Calculated properties

## Pt2SbTe3 (P-3m1)
r2SCAN+rVV10 results
real permittivity ε′ at 633 nm: -1.9
ε_2 at 633 nm: 24